Simulation summary

amorphous SiO2 with a surface OH density of 4.1 nm⁻², etch step (*O)SiF3 + Cl2(g) → *OCl + SiClF3(g) (Cl2 breaking the last Si-O back bond; once the site has reacted with 1 HF), Si site with initial Si-F bond lengths of 1.56, 1.57 and 1.58 Å and Si-O of 1.59 Å, cleavage of the 1.59 Å bond, 1.45 nm² surface cell | r2SCAN+rVV10 (remark: one patch of a glass that a learned potential made; one site of one small amorphous model; the surface is metastable, as it has a lower form) | energy of the highest occupied state of the initial slab, referenced to vacuum -8.31 eV | pre-reaction lowest unoccupied energy level of the slab with respect to vacuum -1.97 eV | change in surface-normal dipole per cell at the TS vs. the pre-reaction surface (outward positive) -0.67 e Å